Hf3TiN4 (space group Cmmm) (+2% biaxial strain in the (100) plane, other dimensions held) was studied in r2SCAN, where its mean NN distance equals 2.251 angstrom, its minimum first-shell distance around Hf equals 2.252 angstrom and its distance from Hf to its farthest first-shell neighbor equals 2.273 angstrom.

double perovskite Ba2ScNbO6 (space group Fm-3m) was studied in PBE+D3(BJ), where its Hill-averaged shear modulus GH equals 95.56 GPa, its Young's modulus (Voigt–Reuss–Hill average) equals 237.1 GPa, its νH equals 0.240, its speed of sound (longitudinal, polycrystalline) equals 6.798 km s⁻¹ and its transverse elastic wave velocity in the polycrystal equals 3.973 km s⁻¹.